With rev-vdW-DF2, we obtain for the reaction PH3* → PH2* + H* on Al/Co-terminated CoAl(110) (remark: this method missed its lab check; the saddle is mainly another motion than the bond's breaking) an energy barrier for the surface reaction from the adsorbed initial state of 0.07 eV and an E<sub>TS</sub> − E(gas-phase reactant) of -1.60 eV. Calculations on MoOCl<sub>4</sub>* on O-precovered Mo(110), 10.7 O nm⁻² (surface cell area 1.12 nm²) with rev-vdW-DF2 (remark: the layer rearranges into a higher form than its reference, and a lower one may exist; a pose with a barely broken bond is lower; an adsorbed state may be short-lived; it may split as it lands; the layer has a lower arrangement that the search missed) yield a net atoms-in-molecules (AIM) charge of the adsorbate of -1.35 e, a ΔWF on adsorption of 0.29 eV and an ω<sub>max</sub> of the adsorbate (harmonic) of 608 cm⁻¹. With r²SCAN, we obtain for an In atom (neighbours O at 2.02, 2.12 and 2.14 Å; H at 1.75 Å; nearest metal Zn at 2.97 Å; 1.75 Å from the defect) at an O vacancy holding one H (charge +1; as H on metal; the missing O was bonded to 2 In and 1 Zn; nearest metals In at 2.1 Å, Zn at 2.5 Å, In at 2.6 Å, Zn at 2.9 Å and Zn at 3.7 Å) in underdense amorphous InGaZnO<sub>4</sub> of density 4.75 g/cm³ (remark: not checked against measurements; a learned potential made the glass; without the cell's charged background, about 0.2 eV higher per unit of positive charge; with the core hole its sign may differ) an initial-state In 1s core-level binding energy shift relative to the In average in the defect-free film of 0.64 eV and a change in the atom's initial-state In 1s binding energy on introducing the defect of 0.32 eV. Calculations on an isolated system of one neutral silicon atom and one neutral bismuth atom (lowest state found, referenced to the free atoms) with scalar-relativistic Hartree-Fock (remark: not checked against measurements; lacks spin-orbit coupling, which matters here) yield an interaction energy at a separation of 1.6 Å of 13.49 eV, an interaction energy at a separation of 1.8 Å of 5.340 eV, an interaction energy at a separation of 2 Å of 1.691 eV and an interaction energy at a separation of 2.2 Å of 0.235 eV. With DD-PBE0 + transition-state theory with r2SCAN prefactors, we obtain for H_i in a-In-Ga-Zn-O (In:Ga:Zn = 2:2:1) (168-atom cell, configuration 3) (remark: a learned potential made the glass; the activation energy is too high, to judge by measurements) a log₁₀(D / cm² s⁻¹) at 300 °C for E<sub>F</sub> = E<sub>CBM</sub>, including trapping at q = -1 of -12.7 and a log₁₀(D / cm² s⁻¹) at 400 °C for E<sub>F</sub> = E<sub>CBM</sub>, including trapping at q = -1 of -11.1. Calculations on COOH* decomposition to CO* + OH* on an Al-terminated γ-TiAl(110) slab with rev-vdW-DF2 (remark: not checked against measurements) yield an energy of reaction with all species adsorbed separately of -1.38 eV. With rev-vdW-DF2, we obtain for Ru(EtCp)2 adsorbed on Al-terminated RuAl(100) a maximum C-C bond length within the adsorbate of 1.53 Å and a d<sub>max</sub>(Ru-C) within the adsorbate of 2.20 Å. Calculations on interstitial Si in beta-Si3N4 (P63/m) (net spin 1 μB at charge -3 and 0 μB at charge -4, in a metastable form at charge -4) with r²SCAN (remark: an unsure charge correction) yield a mass-weighted lattice relaxation ΔQ between the -3 and -4 charge states of 0.96 amu^½ Å and a maximum atomic displacement between charge states -3 and -4 of 0.07 Å. With HSE06, we obtain for a regular Si-Si bond near the SiO<sub>2</sub>/Si<sub>0.75</sub>Ge<sub>0.25</sub>(001) interface with Si<sub>0.75</sub>Ge<sub>0.25</sub> strained to Si (1.4 Å from interface 1 on the Si<sub>0.75</sub>Ge<sub>0.25</sub> side, at a site with 1 O and 3 Si nearest neighbours) (remark: one site in one model) a net magnetic moment (spin only) in charge state +2 of 0.00 Bohr magnetons and a shortest Si-Si distance across the vacancy in charge state +2 of 3.06 Å. With scalar-relativistic LDA, we obtain for an isolated system of one neutral helium atom and one neutral lead atom (lowest state found, referenced to the free atoms) (remark: not checked against measurements; lacks spin-orbit coupling, which matters here) an interaction energy at a separation of 0.6 Å of 167.9 eV, an interaction energy at a separation of 0.7 Å of 102.8 eV, an interaction energy at a separation of 0.8 Å of 65.01 eV, an interaction energy at a separation of 0.9 Å of 41.68 eV, an interaction energy at a separation of 1 Å of 26.89 eV and an interaction energy at a separation of 1.1 Å of 17.43 eV. With r2SCAN on r2SCAN+rVV10 geometries, we obtain for Hf-for-Al substitution at the (10-10) 180° domain wall of wurtzite-structure AlN (zigzag IDB*, -2% biaxial strain perpendicular to c, q = +1, 92 Å² of wall per defect) (remark: not checked against measurements; uncorrected for its images' field, which can attract the wall) a defect–domain-wall binding energy (positive = attractive) of 0.013 eV and an absolute value of the defect energy difference between the two domains of 0.000 eV. Calculations on gaseous Ru(N2) (name: (dinitrogen)ruthenium) with ωB97X-D3(BJ) yield a zero-point energy E<sub>ZP</sub> of 0.210 eV. Calculations on Mg on Ta's site in ferroelectric LiTaO3 (R3c) with G₀W₀@r2SCAN + r2SCAN relaxation energies (remark: the host's gap is unsure; the carriers probably lie mostly on the host's atoms; not converged with the cell's size; not checked against measurements) yield a (0/+) donor level above the valence band of 1.68 eV. Calculations on gaseous SH(OiPr) (name: hydrido(isopropoxo)sulfur) with binary-encounter-Bethe (BEB) theory on Hartree-Fock orbitals with an ωB97M-V threshold (remark: not checked against measurements) yield a total ionisation cross section σ<sub>ion</sub> for 10 eV electrons of 0.121 Å², a total ionisation cross section σ<sub>ion</sub> for 12 eV electrons of 0.498 Å², a total ionisation cross section σ<sub>ion</sub> for 15 eV electrons of 1.47 Å², a total ionisation cross section σ<sub>ion</sub> for 20 eV electrons of 4.15 Å², a total ionisation cross section σ<sub>ion</sub> for 30 eV electrons of 8.33 Å² and a total ionisation cross section σ<sub>ion</sub> for 50 eV electrons of 12.0 Å². With a collision-limit estimate on ωB97M-V//PBE0-D3(BJ), we obtain for the gas-phase reaction [Mg(SiMe3)2]2 → 2 Mg(SiMe3)2 (remark: not checked against measurements) a log10 of an upper bound on the high-pressure rate constant in s⁻¹ at 200 °C of 11.5 and a log10 of an upper bound on the high-pressure rate constant in s⁻¹ at 300 °C of 12.9. With RPBE//rev-vdW-DF2, we obtain for the surface reaction Mo(HF)(NH)F<sub>3</sub>(ads) → Mo(NH)F<sub>3</sub>(ads) + HF(ads) on Mo/N-terminated β-Mo<sub>2</sub>N(001) (remark: this method puts whole depositions too far uphill) an energy of reaction with all species adsorbed separately of 0.00 eV.